Computed values

## CCHCHCHC* → CHCHC* + CHC* on Rh(211)
r²SCAN+rVV10//rev-vdW-DF2 results
remark: not checked against measurements; the slab's lower magnetic state isn't used
reaction energy at infinite separation of the adsorbed species: -0.24 eV

## elementary step cyclo[CH<sub>2</sub>CH<sub>2</sub>CH<sub>2</sub>CH<sub>2</sub>CH]* → cyclo[CH<sub>2</sub>CH<sub>2</sub>CH<sub>2</sub>CHCH]* + H* on ScSi(010) (Sc/Si termination, lattice parameters c < a < b)
RPBE//rev-vdW-DF2 results
remark: not checked against measurements; the program warned about an electronic state
reaction energy at infinite separation of the adsorbed species: 0.41 eV

## decomposition of surface-bound CH<sub>3</sub>NH<sub>2</sub> to surface-bound CH<sub>2</sub>NH<sub>2</sub> and hydrogen adatom on Ru(10-11)
RPBE//rev-vdW-DF2 results
remark: not checked against measurements
reaction energy at infinite separation of the adsorbed species: -0.04 eV

## the reaction CH3NH* → CH3N* + H* on Mo(110)
rev-vdW-DF2 results
remark: not checked against measurements
reaction energy at infinite separation of the adsorbed species: -1.03 eV

## amorphous SiO<sub>2</sub> surface with an OH density of 4.1 nm⁻², reaction [C2H3O2]* + Hf(NMe2)4 → NMe2* + [C2H3O2]Hf(NMe2)3 (Hf(NMe2)4 = tetrakis(dimethylamido)hafnium) at a full inhibitor layer of acetic acid (bound by AcOH + OH* → C2H3O2* + H2O; 3.4 per nm²), 1.45 nm² periodic slab model
r²SCAN+rVV10 results
remark: not checked against measurements; one patch of a glass that a learned potential made; the slab has a lower form
reaction energy to the adsorbed products, relative to the separated reactants: -1.77 eV
ΔE<sub>r</sub> for non-interacting reactants going to non-interacting products: -0.75 eV

## reaction Pt(acac)2* → Pt(acac)* + acac* on Si-terminated PtSi(011) (axes b < a < c), acac: acetylacetonate
RPBE//rev-vdW-DF2 results
remark: this method puts whole depositions too far uphill
reaction energy at infinite separation of the adsorbed species: -2.72 eV

## Br-terminated Si(111), reaction H(g) + Br* → HBr(g) (abstraction by a radical) at a surface Si atom, 1.15 nm² simulation cell
HSE06-D3(BJ)//r²SCAN+rVV10 with a ωB97M-V cluster correction results
remark: not checked against measurements
energy change on going from the separated reactants to the separated products: -0.31 eV
reaction energy from separated reactants to adsorbed products, before desorption: -0.63 eV
desorption energy of the volatile product: 0.32 eV

## Si<sub>0.5</sub>Ge<sub>0.5</sub>(100)-(2×1), with one F on each dimer atom, etch step (*Ge)(*Si)SiF2 + F(g) → (*Si)SiF3 + *Ge• (F• breaking the Si-Ge back bond, from the Si side; once the site has reacted with 1 F2), initial coordination shell of one Si at the site: 2 F at 1.59 and 1.59 Å, 1 Si at 2.34 Å, 1 Ge at 2.38 Å, supercell area 1.22 nm²
HSE06-D3(BJ)//r²SCAN+rVV10 with a CCSD(T) cluster correction results
remark: not checked against measurements; its electronic state is in doubt; one random arrangement of the alloy
energy change from the separated reactants to the product: -3.96 eV